First-principles data

formula  symmetry  system  theory  remark  binding energy of one added S atom [eV]
NiCo₇Si₁₆  Fm3̄m  S interstitial (Sᵢ)  r²SCAN  with one Co atom pushed out of its site, with the framework broken  -2.04